Calculated properties

HSE06 hybrid DFT gives In4HgP4S [R3m] a calculated largest energy gap near the Fermi level of 1.146 eV and a calculated ε(lowest unoccupied) − ε(highest occupied) of 1.146 eV.